First-principles data

crystal; system; method; remark; EB(Ga 2p3/2) (adsorbate-free surface E_vac = 0, calibrated to one experimental line) [eV]
hydroxylated (010) face of beta-Ga2O3 bearing 5.8 terminal and 5.8 bridging OH groups per square nanometer; "Ga atom (in C2H6GaO3; bonded to O and C, and to 2 O of the surface) of the adsorbed product of the step O-GaMe2* + O3 → O-GaMe(OOOMe)* (earlier: GaMe3 binds at O-H and loses Me as CH4), surface concentration Γ = 0.73 nm⁻²"; r2SCAN ΔSCF on r2SCAN+rVV10 geometries; "its lab check passed, but had no case like this; its calibration, in a metal, may not carry over; the product may have lower forms"; 1122.96
In0.5Ga0.5As(110) (clean surface); "surface Ga atom (bonded to 3 As, and to O of the adsorbate; 0.6 Å below the adsorbate-free surface's top heavy atom) beside intact adsorbed RuO4, surface concentration Γ = 0.69 nm⁻²"; PBEsol ΔSCF on r2SCAN+rVV10 geometries; "its lab check passed, but had no case like this; the alloy is an ordered stand-in; its calibration, in a metal, may not carry over; a bond of the surface opens"; 1121.50
bare GaN(10-10); "surface Ga atom (bonded to 3 N, and to N of the adsorbate; level with the adsorbate-free surface's top heavy atom; Ga-N 1.87 to 1.96 Å, Ga-adsorbate N 2.01 Å) beside intact adsorbed Ti(NMe2)4, coverage 1.01 per nm²"; PBEsol ΔSCF on r2SCAN+rVV10 geometries; "its lab check passed, but had no case like this; partly dissociated, with a bond stretched by over 18%; its calibration, in a metal, may not carry over"; 1121.41